DFT results

β-copper(II) pyrovanadate was studied in r2SCAN+U, where its lowest optical phonon frequency equals 56 cm^-1.
a (100)-oriented Hg4Sn23 surface (#217) was studied in r2SCAN+rVV10, where its surface energy γ equals 0.70 J m-2.
Cs4I2Te (#65) was studied in r²SCAN, where its average volume per atom equals 70.7 Å^3/atom.
SbSc4Te3 (#139) was studied in r2SCAN, intrinsic part, bands filled at 300 K, where its r²SCAN intrinsic SHC for a spin current polarized along its flow direction equals 24 ħ/e S/cm and its spin Hall conductivity (r2SCAN) equals 0 ħ/e S/cm.
Within r2SCAN+U, Cs3CuO3 (P-1) is found to have a K_0 of 30 GPa.
In2SnMoS2 (R-3m) was studied in r2SCAN+rVV10, where its average volume per atom equals 22.2 Å^3/atom.
MnAl2Sb2Te (P3m1) was studied in r2SCAN+rVV10, where its max. atomic moment equals 4.33 μB, its magnetization equals 0.00 T and its min(E_non-FM) − E_FM equals -91 meV per magnetic atom.
Within r²SCAN, NaSbSe2 (C2/c) is found to have an average volume per atom of 27.4 Å^3/atom.
Within r²SCAN, Be6NiRh2 (#164) is found to have an average volume per atom of 9.4 Å^3/atom.
Within HSE06+D3, SrTe2 (#194) is found to have a formation energy of -1.03 eV per atom.
Ni3Pd5 (#123) was studied in r²SCAN, where its average volume per atom equals 13.5 Å^3/atom.
Within r2SCAN+rVV10, a (0001)-oriented 2H-tantalum(IV) sulfide surface is found to have a surface energy γ of 0.19 J m-2.
Within r2SCAN, of the electrons alone, at long wavelengths, CMgN3Sc (#160) is found to have a birefringence of 0.233 and a refractive index (RI) of 2.200.
Within r²SCAN, the (101) surface of LuTiTaO6 (P21/c) is found to have a surface energy γ of 1.10 J m-2.
MgNiO3 (R-3) (temperature: 300) was studied in Boltzmann equation in PET-MAD, on a structure that the potential relaxed and DFT didn't, where its MLIP-BTE ⟨κ_lat⟩ at 300 K equals 23.45 W/mK, its κ_ph at 300 K along the most thermally conductive direction, from the BTE using a machine learning potential (MLP) equals 25.85 W/mK, its smallest principal value of the MLIP-based BTE lattice thermal conductivity tensor at 300 K equals 18.64 W/mK, its MLIP-based Boltzmann-transport lattice thermal conductivity anisotropy (highest/lowest direction) at 300 K equals 1.39, its isotropic average of κ_l at 300 K in the absence of isotopic disorder (MLFF-based Boltzmann transport calculation) equals 24.10 W/mK and its mean frequency-normalised phonon linewidth at 300 K from MLIP-based Boltzmann transport equals 0.74 %.
LiMoO2 (#166) was studied in r2SCAN+U, Reuss's bound at 300 K, where its Reuss bound on the bulk modulus at T = 300 K calculated with r²SCAN+U equals 91.0 GPa.